Computed values

Task: estimate the DFT-PBE result for Zr2HfN3 (Immm) (remark: doubtful: it includes the strain energy of another functional's geometry).
Answer: energy of formation -1.9 eV per atom

Task: estimate the DFT (LDA) result for Mn3Fe3Cd2 intermetallic (P-6m2).
Answer: volume 13 Å³ per atom

Task: estimate the rVV10 result for the hafnium platinum sulfide HfPtS4 (P2/m) (+1.6% biaxial strain in the (100) plane).
Answer: calculated smallest direct gap 0.935 eV

Q: What does DFT-PBE give for the gallium indium nitride Ga2InN3 (Immm) (on the lattice of Sc2InN3)?
A: The bulk modulus is 106 GPa.

Q: What does r2SCAN+rVV10 give for the sodium gallium sulfide NaGaS2 (P-6m2) (remark: doubtful: it includes the strain energy of another functional's geometry)?
A: The energy of formation is -0.3 eV per atom.

Task: estimate the SevenNet-l3i5 (machine-learned potential) result for Al1 Ge1 Pd2 (C222).
Answer: volume 16 Å³ per atom

Task: estimate the DFT-PBEsol result for orthorhombic PtGe (+0.5% biaxial strain in the (001) plane).
Answer: longest distance from Ge to its first shell of neighbours 2.671 Å and strain normal to the (001) plane -0.558 %

Task: estimate the DFT-PBEsol result for a nanosheet of niobium tin molybdenum sulfide Nb2SnMoS8 (+3.2% uniaxial strain along a shortest lattice vector).
Answer: density of states within about 0.2 eV of the Fermi level 0.449 states/eV per atom, energy relative to the unstrained cell 6.639 meV/atom and uniaxial stress, positive in tension 1.817 N/m

Task: estimate the GFN1-xTB (tight binding) result for 8H-SiC (-0.75% biaxial strain in the (0001) plane).
Answer: mean electron mass 0.54 electron masses
When unstrained SiC (phase not stated) is measured, the electron mass is 0.6 m_e (mean value).

Q: What does DFT (LDA) give for Nb1 S1 Se1 (P-6m2) (remark: doubtful)?
A: The density of states within about 0.4 eV of the Fermi level is 0.697 states/eV per atom.

Task: estimate the DFT-PBEsol result for the magnesium cadmium calcium oxide Mg2CdCaO4 (Cm).
Answer: bulk modulus 101 GPa

Q: What does PBE+D3(BJ) give for Sc2Bi2S3 (R-3m) (on the lattice of Sc2Bi2Se3)?
A: The mean distance to the nearest neighbour is 2.657 Å and the mean distance from the S site to its first shell of neighbours is 2.688 Å.